First-principles data

* 4H-carborundum (P6₃mc), Mo_Si center, 4H polytype, charge +1, spin 1/2, on the quasi-cubic site of Si, about Cs symmetry, nucleus: C with 4 Si at 1.88 to 1.89 Å, 4.84 Å from the atom with the most spin, mean of 2 alike: HSE06 principal ¹³C hyperfine value (smallest in size) 1.82 MHz, principal ¹³C hyperfine value (middle in size) 1.83 MHz, principal ¹³C hyperfine value (largest in size) 3.30 MHz, core-polarization part of the isotropic ¹³C hyperfine coupling -0.30 MHz